According to ωB97X-D3(BJ), gaseous Nb(NtBu)(OH)3⁻ (doublet, anion of: (tert-butylimido)trihydroxoniobium) has a lowest Hirshfeld spin population on one hydroxo ligand of 0.02 and a highest Hirshfeld spin population on one hydroxo ligand of 0.06.